First-principles data

the gas-phase ligand exchange Al(CH3CH(CH3)O)(CH3)2 + SiH2Cl2 → Al(CH3CH(CH3)O)(CH3)Cl + SiH2ClCH3 was studied in transition-state theory with Eckart tunneling on PW6B95-D3(BJ)//ωB97X-D3(BJ) (remark: not checked against measurements), where its log10 of the rate constant in cm³ molecule⁻¹ s⁻¹ (100 °C, high-pressure limit) equals -24.9, its log10 of the rate constant in cm³ molecule⁻¹ s⁻¹ (200 °C, high-pressure limit) equals -23.1, its log10 of the rate constant in cm³ molecule⁻¹ s⁻¹ (300 °C, high-pressure limit) equals -21.8 and its log10 of the rate constant in cm³ molecule⁻¹ s⁻¹ (400 °C, high-pressure limit) equals -20.9.
the gas-phase abstraction Ir(EtCp)(chd) + H → Ir(cyclo[C(CH2CH2)CHCHCHCH])(chd) + H2 (chd: 1,3-cyclohexadiene) was studied in transition-state theory with Eckart tunneling on PW6B95-D3(BJ)//ωB97X-D3(BJ) (remark: not checked against measurements), where its log10 of the rate constant in cm³ molecule⁻¹ s⁻¹ (100 °C, high-pressure limit) equals -15.2, its log10 of the rate constant in cm³ molecule⁻¹ s⁻¹ (200 °C, high-pressure limit) equals -14.4, its log10 of the rate constant in cm³ molecule⁻¹ s⁻¹ (300 °C, high-pressure limit) equals -13.7 and its log10 of the rate constant in cm³ molecule⁻¹ s⁻¹ (400 °C, high-pressure limit) equals -13.3.
the homogeneous gas-phase silylation step PtCl2(CO)2 + SiH2Cl2 → Pt(SiHCl2)Cl(CO)2 + HCl was studied in transition-state theory with Eckart tunneling on ωB97M-V//ωB97X-D3(BJ) (remark: not checked against measurements; a lower saddle may exist), where its log10 of the rate constant in cm³ molecule⁻¹ s⁻¹ (100 °C, high-pressure limit) equals -31.4, its log10 of the rate constant in cm³ molecule⁻¹ s⁻¹ (200 °C, high-pressure limit) equals -27.9, its log10 of the rate constant in cm³ molecule⁻¹ s⁻¹ (300 °C, high-pressure limit) equals -25.7 and its log10 of the rate constant in cm³ molecule⁻¹ s⁻¹ (400 °C, high-pressure limit) equals -24.1.
the protonolysis reaction MoF6(g) + HCl(g) → MoClF5(g) + HF(g) was studied in transition-state theory with Eckart tunneling on PBE0-D3(BJ)//ωB97X-D3(BJ) (remark: the same calculation in ωB97M-V missed its lab check on rates; part of the path wasn't followed, so the barrier may be higher), where its log10 of the rate constant in cm³ molecule⁻¹ s⁻¹ (100 °C, high-pressure limit) equals -25.2, its log10 of the rate constant in cm³ molecule⁻¹ s⁻¹ (200 °C, high-pressure limit) equals -22.6, its log10 of the rate constant in cm³ molecule⁻¹ s⁻¹ (300 °C, high-pressure limit) equals -20.8 and its log10 of the rate constant in cm³ molecule⁻¹ s⁻¹ (400 °C, high-pressure limit) equals -19.5.